Calculated properties

When tetragonal MgGa₂SnN₄ in P4̄2₁c is calculated with r²SCAN, the atomic volume is 13 Å³ per atom.
We ran r²SCAN on triclinic Ta₉Zn₂ in P1̄ and found that its atomic volume is 17 Å³ per atom.
When hexagonal Sm₅ZrN₆ in P6₃/mmc is calculated with r²SCAN, the atomic volume is 15 Å³ per atom.
We ran r²SCAN on trigonal Sc₂Bi₂N in P3̄m1 and found that its atomic volume is 22 Å³ per atom.
We ran r²SCAN on triclinic Na₂Mo₂S₃ in P1̄ and found that its atomic volume is 20 Å³ per atom.
We ran r²SCAN+D4 on monoclinic PtSe₄ in P2₁/c and found that its atomic volume is 23 Å³ per atom.
We ran r²SCAN on LiAlC in R-3m and found that its atomic volume is 10 Å³ per atom.
We ran r²SCAN on Ta16Au3Ge3C8 in Imm2 and found that its atomic volume is 15 Å³ per atom.
We ran r²SCAN on La2YGa in P4/mmm and found that its atomic volume is 29 Å³ per atom.
We ran r²SCAN on orthorhombic CoNiSi₂ in Pmn2₁ and found that its atomic volume is 12 Å³ per atom.
We ran r²SCAN0 on rhombohedral CdPd₇BrF₁₅ in R3 and found that its atomic volume is 13 Å³ per atom.
We ran r²SCAN+rVV10 on BaLa2CdSe5 in I4/mcm and found that its atomic volume is 28 Å³ per atom.
When monoclinic RbScTe₂O₈ in P2/c is calculated with r²SCAN+rVV10, the atomic volume is 14 Å³ per atom.
When hexagonal Zr₄C₃As in P6₃/mmc is calculated with GGA-PBEsol, the atomic volume is 14 Å³ per atom.
When monoclinic Cs₂SeS₄ in C2 is calculated with HSE06+D3, the atomic volume is 34 Å³ per atom.
When MgAl4GeN6 in Pmn21 is calculated with r²SCAN, the atomic volume is 11 Å³ per atom.